Computed values

| formula | space group | method | remark | E_form [eV/atom] |
|---|---|---|---|---|
| tetragonal ordered Ba2As0.5P0.5 | P4/mmm, No. 123 | r²SCAN | - | -1.07 |
| InGa2Ge | P4/mmm | HSE | - | 0.17 |
| orthorhombic tungsten aluminum oxide WAlO4 | Cmmm, No. 65 | GGA-PBEsol | - | -2.54 |
| rhombohedral Ba-Cu-Zn-Sn compound BaCuZnSn | R3m, No. 160 | r²SCAN | - | -0.29 |
| tetragonal Hf-Ti-Ga compound HfTi2Ga | P4/mmm, No. 123 | r²SCAN | - | -0.30 |
| In2SSe2 | Cm | GGA-PBEsol | - | -0.50 |
| cubic iron palladium rhodium germanide FePdRhGe | F-43m, No. 216 | HSE | - | -0.46 |
| cubic Li-Mo-Os-Al compound LiMoOsAl | F-43m, No. 216 | r2SCAN+SOC | - | -0.34 |
| tetragonal CdBeGe2P4 | I-4, No. 82 | r²SCAN | - | -0.21 |
| tetragonal La-Lu-Zr-Ga compound LaLuZrGa2 | I-4m2, No. 119 | HSE | - | -0.45 |
| monoclinic Sn6As5P | Cm, No. 8 | r2SCAN+rVV10 | - | -0.07 |
| cubic ordered Ga0.75Al0.25 | Pm-3m, No. 221 | PET-OMat-S (machine-learned potential) | - | 0.04 |
| orthorhombic Ti-Al compound TiAl2 | Cmcm, No. 63 | LAK | - | -0.38 |
| tetragonal cesium magnesium antimonide CsMg4Sb3 | P4/mmm, No. 123 | GGA-PBEsol | - | -0.50 |
| trigonal TiSi4C5 | P3m1, No. 156 | PBEsol+SOC | doubtful: it includes the strain energy of another functional's geometry | -0.19 |
| monoclinic Ti6Zr3C2N | C2/m, No. 12 | r²SCAN | - | -0.72 |